Calculated properties

compound & space group & case & measured & functional & result \\
\hline
In2AlAs2Sb & Imm2 & (010) surface, 8.6 Å film & - & rSCAN & EA 4.0 eV \\
GaAlO3 & R-3 & Pb substituting for Ga, 1 in 8 & - & PBE+D3 & M$_{tot}$ per cell 0.926 μB; largest local magnetic moment (spin contribution) 0.245 μB \\
ordered In$_{0.5}$Ga$_{0.5}$Se & P6$_{3}$mc & 2D sheet, 2L & - & PBE+D3(BJ) & cleaving energy 0.3 J m-2 \\
beta-tin-type InSb & I-4m2 & (100) surface, 11.9 Å film & InSb (zinc blende, F-43m): work function 4.77 eV & r²SCAN & workfunction 4.4 eV \\
low cristobalite (SiO$_{2}$) & - & neutral point defect V$_{O}$, 24-atom supercell & undoped SiO2 (phase not stated): band gap 9.0 eV (300 K) & rSCAN & calculated largest eigenvalue gap in the neighborhood of the Fermi level 6.213 eV; calculated gap between the highest occupied and lowest unoccupied levels 6.213 eV \\
ordered In$_{0.5}$Ga$_{0.5}$N & Cm & (010) facet, 10.1 Å thin film & - & LDA & valence band maximum below the vacuum level 5.9 eV \\
AlZr$_{2}$HfC$_{4}$ & Pmmm & - & - & LDA (VWN) & mean density of states in a window of roughly ±0.4 eV centred on E$_{F}$ 0.377 states/eV per atom \\
AgAu$_{2}$Pt$_{2}$Pd & Amm2 & - & - & PET-OMat-S (machine-learned potential) & enthalpy of formation 0.0 eV/atom \\
GeSi5 & P-3m1 & P substituting for Ge, 1 in 8 & - & GGA-PBEsol & a 3.851 Å; c 18.97 Å; average bond length at the dopant site (4 nearest neighbors) 2.338 Å; ΔV/V (per-atom volumes) -0.640 % \\
ordered Zn$_{0.5}$Hg$_{0.5}$Te & Cm & - & - & MACE-MPA-0 (machine-learned potential) & cell volume per atom 33 Å³/atom \\
CsCNS & - & (100)-oriented film, thickness ≈ 8 Å & - & GGA-PBE & a 6.573 Å; lattice parameter b 8.503 Å; mean NN distance 1.806 Å; z$_{max}$ − z$_{min}$ of the atomic positions 7.537 Å \\
hexagonal WSi$_{2}$ & P6$_{2}$22 & (11-20) facet, 9.9 Å thin film & WSi2 (I4/mmm): work function 4.7 eV (approximate mid-value of reported values) & optB88-vdW & workfunction 4.8 eV \\